Computed values

trigonal TiSi₃O₈ (#143) by HSE → theoretical widest DOS gap near the Fermi level EF 6.253 eV, theoretical energy gap between occupied and unoccupied states 6.253 eV
trigonal Cd₃Zn₃Se₅Te (#156) by optB86b-vdW → theoretical widest DOS gap near the Fermi level EF 0.340 eV, theoretical energy gap between occupied and unoccupied states 0.340 eV
monoclinic In₂Al₅As₆Sb (#8), Pb incorporated on the Al sublattice (site 1 of 5), substitution level 1/10 by HSE → theoretical widest DOS gap near the Fermi level EF 0.598 eV, theoretical energy gap between occupied and unoccupied states 0.000 eV
monoclinic ZnN₂F₂ (#12), C incorporated on the N sublattice, substitution level 1/14 by DSH (remark: doubtful) → theoretical widest DOS gap near the Fermi level EF 5.696 eV
HfSn3O8 (Cm), neutral O interstitial, 36-atom cell by evGW0@PBEsol → theoretical widest DOS gap near the Fermi level EF 4.289 eV, theoretical energy gap between occupied and unoccupied states 4.289 eV
Hf₂S₃Se, sheet by HSE → theoretical widest DOS gap near the Fermi level EF 1.713 eV, theoretical energy gap between occupied and unoccupied states 1.713 eV
rhombohedral NaLaSe₂ (#166), neutral La vacancy, 52-atom supercell by HSE → theoretical widest DOS gap near the Fermi level EF 2.328 eV, theoretical energy gap between occupied and unoccupied states 0.474 eV, total magnetization of the cell 3 Bohr magnetons, largest atomic spin magnetic moment 0.388 Bohr magnetons
KTcO3 (P21/m) by GGA-PBEsol → theoretical widest DOS gap near the Fermi level EF 0.881 eV, theoretical energy gap between occupied and unoccupied states 0.881 eV